DFT results

Q: What does r²SCAN give for S on P's site in InAlP2 in P-4m2?
A: The Bader charge of the S atom in charge state +1 is -1.35 e and the Bader charge of the S atom in charge state -1 is -1.52 e.